Computed values

According to ωB97X-D3(BJ), the product complex of the gas-phase protolysis RuCp2 + CH3SH → Ru(CH3S)Cp + CpH (calculated as a singlet) has an entropy minus the summed entropies of the isolated reactants, all at 1 bar and 298 K of -156.9 J/(mol K) and a sum of Hirshfeld atomic charges Σq over the fragment from reactant 1 of 0.21 e.
At the ωB97X-D3(BJ) level, the entrance-channel complex of the gas-phase Pt(CH3)Cl(CO)2 + Al(CH3)3 → Pt(CH3)2(CO)2 + Al(CH3)2Cl exchange reaction (calculated as a singlet) shows an entropy minus the summed entropies of the isolated reactants, all at 1 bar and 298 K of -171.1 J/(mol K) and a sum of Hirshfeld atomic charges Σq over the fragment from reactant 1 of 0.33 e.
At the ωB97X-D3(BJ) level, the reactant complex of the gas-phase reaction MoH2Cp2 + SiCl(OSiH3)3 → MoHCp2Cl + SiH(OSiH3)3 (singlet; second reactant: a molecular model of a chloride; surface modeled: silica) shows an entropy minus the summed entropies of the isolated reactants, all at 1 bar and 298 K of -191.5 J/(mol K) and a sum of Hirshfeld atomic charges Σq over the fragment from reactant 1 of 0.06 e.
According to ωB97X-D3(BJ), the product complex (PC) for the ligand exchange Nb(CH3O)5(g) + AlCl3(g) → Nb(CH3O)4Cl(g) + Al(CH3O)Cl2(g) (calculated as a singlet) has an entropy minus the summed entropies of the isolated reactants, all at 1 bar and 298 K of -209.8 J/(mol K), an oxygen–aluminum interatomic distance for the additional bond joining the reactants of 1.79 Å, a MBO(O–Al) for the additional bond between reactants 1 and 2 of 0.74 and a sum of Hirshfeld atomic charges Σq over the fragment from reactant 1 of 0.32 e.
According to ωB97X-D3(BJ), the product complex of the gas-phase ligand exchange Rh(acac)(cod) + SiCl4 → Rh(cod)Cl + SiCl3OC(CH3)(CHC(CH3)(O)) (singlet; acac: acetylacetonate, cod: 1,5-cyclooctadiene) has an entropy minus the summed entropies of the isolated reactants, all at 1 bar and 298 K of -179.6 J/(mol K), a rhodium–chlorine interatomic distance for the additional bond joining the reactants of 2.40 Å, a MBO(Rh–Cl) for the additional bond between reactants 1 and 2 of 0.48 and a sum of Hirshfeld atomic charges Σq over the fragment from reactant 1 of 0.37 e.
At the ωB97X-D3(BJ) level, an intermediate of the gas-phase ligand exchange Rh(hfac)(CO)2 + AlH(CH3)2 → RhH(CO)2 + Al(hfac)(CH3)2 (singlet, with both the old and the new bonds; hfac: hexafluoroacetylacetonate) shows an entropy minus the summed entropies of the isolated reactants, all at 1 bar and 298 K of -169.3 J/(mol K), a rhodium–aluminum interatomic distance for the additional bond joining the reactants of 2.63 Å, a MBO(Rh–Al) for the additional bond between reactants 1 and 2 of 0.31 and a sum of Hirshfeld atomic charges Σq over the fragment from reactant 1 of 0.07 e.
According to ωB97X-D3(BJ), an intermediate of the gas-phase ligand exchange Co(acac)2 + SiCl4 → Co(acac)Cl + SiCl3OC(CH3)(CHC(CH3)(O)) (quartet, with both the old and the new bonds; acac: acetylacetonate) has an entropy minus the summed entropies of the isolated reactants, all at 1 bar and 298 K of -167.2 J/(mol K), a sum of Hirshfeld atomic charges Σq over the fragment from reactant 1 of 0.25 e and a sum of atomic spin populations over the first reactant of 2.93.
According to ωB97X-D3(BJ), an intermediate of the gas-phase ligand exchange Rh(EtCp)(cod) + AlCl3 → Rh(cod)Cl + Al(EtCp)Cl2 (singlet, with both the old and the new bonds; cod: 1,5-cyclooctadiene) has an entropy minus the summed entropies of the isolated reactants, all at 1 bar and 298 K of -177.3 J/(mol K) and a sum of Hirshfeld atomic charges Σq over the fragment from reactant 1 of 0.25 e.